Computed values

Ba2C3 [C2/m] was studied in r²SCAN+rVV10, where its modulus of rigidity (G) equals 23.4 GPa and its E equals 61.5 GPa. Within r²SCAN+rVV10, Pb3La2Sn3S12 [Pmc21] is found to have a modulus of rigidity (G) of 30 GPa and an E of 77 GPa.